Calculated properties

The etch step (*Si)2(*SiBr)SiBr + H(g) → Si-H-Si, with the radical bridging the two atoms whose bond has parted (H• breaking the Si-Si dimer bond) on Si(100)-(2×1) passivated with one Br per dimer atom (two per dimer) (lateral cell area of 1.18 nm²) was studied in HSE06-D3(BJ)//r2SCAN+rVV10 (remark: not checked against measurements), where its adsorption energy before reaction (negative if bound) equals -0.03 eV. The reaction O-WF5* + H2O2 → O-WF4(OOH)* + HF (co-reactant's ligand exchange; following O-H* + WF6 → O-WF5* + HF; the grafted W is bonded to one O of the surface) on OH-terminated α-cristobalite SiO2(101), 4.9 single SiOH/nm² (1.63 nm² slab cell) was studied in ωB97M-V//r2SCAN+rVV10 (remark: not checked against measurements), where its adsorption energy before reaction (negative if bound) equals -0.68 eV, its reaction energy (from the separated reactants to the separated products) equals 0.41 eV, its reaction energy (from the separated reactants to the separated products, at the best site found) equals 0.08 eV, its reaction energy (from the separated reactants to the adsorbed products, before desorption) equals 0.30 eV and its desorption energy of the gaseous product equals 0.12 eV. Within rev-vdW-DF2//r2SCAN+rVV10, the reaction SiH3CH3(g) → SiH2CH3* + H* (dissociative adsorption) at the two atoms of one dimer (bare Si and bare Si) on clean Si(001)-(2×1) with one top-layer P neighbour that is not bonded to the reaction site, at the nearest like site (2.36 nm² slab cell) (remark: not checked against measurements) is found to have an adsorption energy before reaction (negative if bound) of -0.56 eV and a reaction energy (from the separated reactants to the product) of -2.17 eV. The reaction RuCp2 → Ru(C5H5)* + C5H5* (dissociative adsorption) on bare TiN(100) (1.16 nm² cell) was studied in rev-vdW-DF2//r2SCAN+rVV10 (remark: not checked against measurements; its electronic state is in doubt), where its adsorption energy before reaction (negative if bound) equals -0.61 eV. Within HSE06-D3(BJ)//r2SCAN+rVV10, the reaction Si2H6(g) → SiH3* + SiH3* (dissociative adsorption; SiH3 goes to the Si atom and SiH3 to the Sn atom) at the two atoms of one dimer (bare Si and bare Sn) on otherwise H-covered Si(001)-2×1 (2.36 nm² cell) (remark: not checked against measurements) is found to have an adsorption energy before reaction (negative if bound) of -0.69 eV and a reaction energy (from the separated reactants to the product, at the best site found) of -2.33 eV. The reaction Mo(CO)6 → Mo(CO)5* + CO (neutral ligand's displacement) on (0001) surface of β-Si3N4 covered by 6.0 NH2 and 6.0 NH per nm² (1.50 nm² slab cell) was studied in r2SCAN+rVV10 (remark: not checked against measurements), where its adsorption energy before reaction (negative if bound) equals -0.42 eV, its reaction energy (from the separated reactants to the separated products) equals 0.32 eV, its reaction energy (from the separated reactants to the separated products, at the best site found) equals 0.08 eV, its reaction energy (from the separated reactants to the adsorbed products, before desorption) equals 0.19 eV and its desorption energy of the gaseous product equals 0.12 eV. The reaction N2H4(g) → N2H3* + H* (dissociative adsorption; N2H3 goes to the Al rest atom and H to the Al adatom) at an adatom and the nearest rest atom (bare Al and bare Al) on clean AlN(0001)-2×2 with Al adatoms (1.00 nm² cell) was studied in r2SCAN+rVV10 (remark: not checked against measurements), where its adsorption energy before reaction (negative if bound) equals -2.08 eV and its reaction energy (from the separated reactants to the product) equals -2.58 eV. Within ωB97M-V//r2SCAN+rVV10, the reaction C2H2(g) → C2H2* (addition to dangling bonds; one C atom bonds to each site) at two neighbouring top atoms (bare C and bare C) on diamond (111) face with all other surface sites capped by H atoms (0.88 nm² slab cell) (remark: not checked against measurements; a structure isn't fully relaxed; its electronic state is in doubt) is found to have an adsorption energy before reaction (negative if bound) of -0.22 eV and a reaction energy (from the separated reactants to the product) of -4.77 eV.